First-principles data

According to rev-vdW-DF2//r²SCAN+rVV10, the reaction Hf(py)* + 4 F* → Hf vacancy + HfF4(py)(g) (py = pyridine) at a top Hf atom (originally bonded to 5 F and 1 O) on amorphous HfO2 (6.7 F nm⁻²) (lateral cell area of 1.19 nm²) (remark: not checked against measurements; a state may be metastable; one patch of a glass that a learned potential made; the surface is metastable, as it has a lower form) has a desorption energy of the etch product of 3.42 eV.

According to HSE06-D3(BJ)//r²SCAN+rVV10, the reaction Ca(CH3)2* → Ca vacancy + Ca(CH3)2(g) at a top Ca atom (originally bonded to 7 F) on CaF2(111) (1.52 nm² cell) (remark: not checked against measurements) has a desorption energy of the etch product of 5.67 eV.

According to RPBE//r²SCAN+rVV10, the reaction Sn(hfac)3* + F* → Sn vacancy + SnF(hfac)3(g) at a top Sn atom (originally bonded to 5 O and 1 F) on fluorinated rutile SnO2 (110) facet with 9.3 × 10¹⁴ F atoms/cm² (lateral cell area of 1.29 nm²) (remark: not checked against measurements; a state may be metastable; crowded by its periodic images; sensitive to the slab's thickness) has a desorption energy of the etch product of -0.83 eV.

At the ωB97M-V//r²SCAN+rVV10 level, the reaction Al(NMe2)3* → Al vacancy + Al(NMe2)3(g) at a top Al atom (originally bonded to 2 O and 2 F) on amorphous Al2O3 (7.2 F nm⁻²) (lateral cell area of 1.11 nm²) (remark: not checked against measurements; a state may be metastable; one patch of a glass that a learned potential made; the surface is metastable, as it has a lower form) shows a desorption energy of the etch product of 3.22 eV.

At the RPBE//r²SCAN+rVV10 level, the reaction Zn(CO)2* + 2 F* → Zn vacancy + ZnF2(CO)2(g) at a top Zn atom (originally bonded to 5 F) on (110)-oriented ZnF2 surface (lateral cell area of 1.65 nm²) (remark: not checked against measurements; a state may be metastable) shows a desorption energy of the etch product of 1.02 eV.

At the RPBE//r²SCAN+rVV10 level, the reaction Al(SCH3)2* + F* → Al vacancy + AlF(SCH3)2(g) at a top Al atom (originally bonded to 5 F) on surface site with coordination number 5 on α-AlF3(01-12) (lateral cell area of 1.92 nm²) (remark: not checked against measurements; a state may be metastable) shows a desorption energy of the etch product of 2.03 eV.

At the r²SCAN+rVV10 level, the reaction InCl3(NH3)2* + 3 H* (on O) → In vacancy holding 3 H + InCl3(NH3)2(g) at a top In atom (originally bonded to 5 O) on In2O3 (bixbyite), (111) surface, no adsorbates (lateral cell area of 1.78 nm²) (remark: not checked against measurements) shows a desorption energy of the etch product of 3.31 eV.

At the ωB97M-V//r²SCAN+rVV10 level, the reaction Al(HCOO)2* + F* → Al vacancy + AlF(HCOO)2(g) at a top Al atom (originally bonded to 4 F and 2 O) on amorphous AlOF model (after surface restructuring, in a cell of 1.39 nm²) (remark: not checked against measurements; a state may be metastable; one site of one small amorphous model) shows a desorption energy of the etch product of 6.06 eV.

According to ωB97M-V//r²SCAN+rVV10, the reaction Zr(HCOO)* + 3 F* → Zr vacancy + ZrF3(HCOO)(g) at a top Zr atom (originally bonded to 6 F) on β-ZrF4(-111) (1.80 nm² cell) (remark: not checked against measurements) has a desorption energy of the etch product of 2.88 eV.

At the r²SCAN+rVV10 level, the reaction Ni(CH3)2* → Ni vacancy + Ni(CH3)2(g) at a top Ni atom (originally bonded to 5 F) on (110)-oriented NiF2 surface (lateral cell area of 1.20 nm²) (remark: not checked against measurements; another spin state is close in energy; includes a rearrangement of the surface) shows a desorption energy of the etch product of 3.55 eV.

According to RPBE//r²SCAN+rVV10, the reaction La(TMEDA)* + 3 F* → La vacancy + LaF3(TMEDA)(g) (TMEDA = tetramethylethylenediamine) at a top La atom (originally bonded to 9 F) on (0001)-oriented LaF3 surface (lateral cell area of 1.33 nm²) (remark: not checked against measurements) has a desorption energy of the etch product of 1.70 eV.

According to RPBE//r²SCAN+rVV10, the reaction HfBr2* + 2 F* → HfF2Br2(g) at the added Hf atom (originally bonded to 6 F) on HfF4(100) with one added HfF4 unit (lateral cell area of 1.52 nm²) (remark: not checked against measurements) has a desorption energy of the etch product of -0.39 eV.

According to RPBE//r²SCAN+rVV10, the reaction In(py)2* + 3 F* → In vacancy + InF3(py)2(g) (py = pyridine) at a top In atom (originally bonded to 6 F) on (01-12)-oriented InF3 surface (lateral cell area of 1.17 nm²) (remark: not checked against measurements; a state may be metastable; crowded by its periodic images) has a desorption energy of the etch product of 1.90 eV.

At the r²SCAN+rVV10 level, the reaction Li(PMe3)* + F* → Li vacancy + LiF(PMe3)(g) at a top Li atom (originally bonded to 5 F) on (100)-oriented LiF surface (lateral cell area of 1.18 nm²) (remark: not checked against measurements) shows a desorption energy of the etch product of 3.93 eV.

According to rev-vdW-DF2//r²SCAN+rVV10, the reaction Ga(SCH3)2* + F* → Ga vacancy + GaF(SCH3)2(g) at a top Ga atom (originally bonded to 3 F and 2 O) on fluorine-passivated β-Ga2O3(010) with 11.6 fluorine atoms per nm² (lateral cell area of 1.37 nm²) (remark: not checked against measurements; a state may be metastable; the surface is metastable, as it has a lower form) has a desorption energy of the etch product of 4.68 eV.

At the rev-vdW-DF2//r²SCAN+rVV10 level, the reaction Zn(tfac)2* → Zn vacancy + Zn(tfac)2(g) (tfac = trifluoroacetylacetonate) at a top Zn atom (originally bonded to 4 F and 1 O) on fluorinated wurtzite ZnO(10-10) with 11.9 F/nm² (lateral cell area of 1.34 nm²) (remark: not checked against measurements; the surface is metastable, as it has a lower form) shows a desorption energy of the etch product of 1.83 eV.

According to rev-vdW-DF2//r²SCAN+rVV10, the reaction Mg(CH3CN)* + 2 Cl* → Mg vacancy + MgCl2(CH3CN)(g) at a top Mg atom (originally bonded to 5 Cl) on (10-14)-oriented MgCl2 surface (lateral cell area of 1.56 nm²) (remark: not checked against measurements) has a desorption energy of the etch product of 2.88 eV.

According to ωB97M-V//r²SCAN+rVV10, the reaction Ni(NH3)* + 2 Cl* → Ni vacancy + NiCl2(NH3)(g) at a top Ni atom (originally bonded to 5 Cl) on (10-14)-oriented NiCl2 surface (lateral cell area of 1.44 nm²) (remark: not checked against measurements) has a desorption energy of the etch product of 3.42 eV.

At the r²SCAN+rVV10 level, the reaction Hf(acac)2* + 2 F* → Hf vacancy + HfF2(acac)2(g) at a top Hf atom (originally bonded to 6 F) on (100)-oriented HfF4 surface (lateral cell area of 1.52 nm²) (remark: not checked against measurements; a state may be metastable) shows a desorption energy of the etch product of 4.48 eV.

According to RPBE//r²SCAN+rVV10, the reaction ZrCl4* → Zr vacancy + ZrCl4(g) at a top Zr atom (originally bonded to already come out onto the surface, 6.4 Å from its site, and has 6 F) on fluorinated (-111) facet of m-ZrO2 carrying 18.0 F per square nanometre (after surface restructuring, in a cell of 1.33 nm²) (remark: not checked against measurements; a state may be metastable; the surface has many rebuilt forms, and lower ones may exist; the surface is metastable, as it has a lower form) has a desorption energy of the etch product of 0.01 eV.

At the HSE06-D3(BJ)//r²SCAN+rVV10 level, the reaction Mg(acac)* + F* → Mg vacancy + MgF(acac)(g) at a top Mg atom (originally bonded to 5 F) on MgF2(110) (1.58 nm² cell) (remark: not checked against measurements) shows a desorption energy of the etch product of 5.49 eV.

At the RPBE//r²SCAN+rVV10 level, the reaction Cu(acac)2* + 2 H* (on O) → Cu vacancy holding 2 H + Cu(acac)2(g) at a top Cu atom (originally bonded to 3 O) on pristine CuO(111) surface (lateral cell area of 1.39 nm²) (remark: not checked against measurements; a state may be metastable; another spin state is close in energy; crowded by its periodic images; its electronic state is in doubt; r2SCAN+rVV10 distorts this crystal's cell) shows a desorption energy of the etch product of -1.03 eV.

At the RPBE//r²SCAN+rVV10 level, the reaction GaI3* → Ga vacancy + GaI3(g) at a top Ga atom (originally bonded to 5 F) on GaF3(01-12) at its fivefold site (2.01 nm² cell) (remark: not checked against measurements; a state may be metastable) shows a desorption energy of the etch product of 0.53 eV.

At the HSE06-D3(BJ)//r²SCAN+rVV10 level, the reaction Pb* + 2 F* → Pb vacancy + PbF2(g) at a top Pb atom (originally bonded to 7 F) on β-phase PbF2(111) (lateral cell area of 1.35 nm²) (remark: not checked against measurements; the vacancy's form may be peculiar to r2SCAN+rVV10) shows a desorption energy of the etch product of 3.24 eV.

At the r²SCAN+rVV10 level, the reaction YCl3(py)* + 3 H* (on O) → Y vacancy holding 3 H + YCl3(py)(g) (py = pyridine) at a top Y atom (originally bonded to 5 O) on Y2O3 (bixbyite), (111) surface, no adsorbates (lateral cell area of 1.94 nm²) (remark: not checked against measurements; a state may be metastable) shows a desorption energy of the etch product of 5.59 eV.

At the HSE06-D3(BJ)//r²SCAN+rVV10 level, the reaction Pd(TMEDA)* + 2 Cl* → Pd vacancy + PdCl2(TMEDA)(g) (TMEDA = tetramethylethylenediamine) at a top Pd atom (originally bonded to 4 Cl) on α-PdCl2(110) (1.55 nm² cell) (remark: not checked against measurements) shows a desorption energy of the etch product of 3.61 eV.

According to r²SCAN+rVV10, the reaction CoCl2(PMe3)* → CoCl2(PMe3)(g) at the added Co atom (originally bonded to 3 Co) on (0001) surface of cobalt with one adatom (lateral cell area of 1.31 nm²) (remark: not checked against measurements; a state may be metastable; another spin state is close in energy) has a desorption energy of the etch product of 3.85 eV.

According to RPBE//r²SCAN+rVV10, the reaction Sn(acac)4* → Sn vacancy + Sn(acac)4(g) at a top Sn atom (originally bonded to 6 F) on (001)-oriented SnF4 surface (lateral cell area of 1.65 nm²) (remark: not checked against measurements; a state is an ion pair, not a neutral adsorbed molecule; a state may be metastable; crowded by its periodic images) has a desorption energy of the etch product of 0.86 eV.

According to r²SCAN+rVV10, the reaction ScCl2* + F* → Sc vacancy + ScFCl2(g) at a top Sc atom (originally bonded to 6 F) on sixfold-coordinated site on ScF3(100) (lateral cell area of 1.62 nm²) (remark: not checked against measurements; includes a rearrangement of the surface; the vacancy's form may be peculiar to r2SCAN+rVV10) has a desorption energy of the etch product of 4.73 eV.